According to HSEsol, antifluorite magnesium silicide has a computed energy band gap of 0.51 eV. Experiment gives it a band gap of 0.77 eV (antifluorite, 0 K).
According to GGA-PBEsol, the (001) face of Co$_{8}$Ga (I4/mmm) (slab thickness = 3.5 Å) has a work function φ of 4.67 eV.
At the r²SCAN level, Ag$_{5}$F$_{3}$Br$_{2}$ (C2/m) (remark: doubtful) shows a m$_{h}$* (harmonic average over directions) of 1.046 m_0.
According to r2SCAN+SOC, the (110) face of Mg$_{4}$Au$_{3}$Ga (P4/mmm) (slab thickness = 9.3 Å) has a work function φ of 3.96 eV.
At the vdW-DF-C09 level, the (100) surface of Hf2Ni2Zn3 (C2/m) (8.2 Å film) (remark: doubtful: it includes the strain energy of another functional's geometry) shows a surface energy of 2.63 J m-2.
According to HSE, Ti$_{8}$MnWCo$_{2}$ (C2/m) has a mean atomic volume of 14.7 Å³ per atom.
At the GGA-PBEsol level, a (110) film of Ca5Zn4Ge (about 10 Å thick (on the ordered crystal's own axes), with Mg for the outermost Ca) shows a mean nearest-neighbor separation of 2.854 Å, a separation of the outermost nuclei along the surface normal of 7.419 Å and a distance from a substituted site to the nearest host atom in the film of 2.743 Å.
According to DFT-LDA, the (110) surface of HfRhPdSn (F-43m) (4.6 Å film) has a work function φ of 4.08 eV.